DFT results

Within rVV10, NbW₃Se₅Te₃ (P3m1) (+3% axial strain along [0001] at fixed cross-section) is found to have a calculated band gap of 0.00 eV.
carbon ditelluride (Cmce) was studied in HSE06+D3, where its calculated band gap equals 1.49 eV.
BaSrYSbO₆ (I4̄) was studied in HSE06 (remark: doubtful: two programs disagree under PBEsol), where its calculated band gap equals 5.70 eV.
Within r2SCAN0, In3AlAs2Sb2 (P3m1) is found to have a calculated band gap of 0.83 eV.
Within MS2, VRu (Imma) is found to have a calculated band gap of 0.00 eV. Experimentally, VRu (CsCl type, Pm-3m) has a band gap of 0 eV (a metal, no gap).
NaAu₃ZrSe₂S₂ (Cmm2) (with the lattice vectors of NaAg₃ZrSe₂S₂) was studied in HSE06, where its calculated band gap equals 0.92 eV.
terbium monotelluride (Fm3̄m) (+1% (110) biaxial strain) was studied in HSE06, where its calculated band gap equals 0.00 eV.
NaMgAsI6 (P312) was studied in DD-r2SCANH, where its calculated band gap equals 3.39 eV.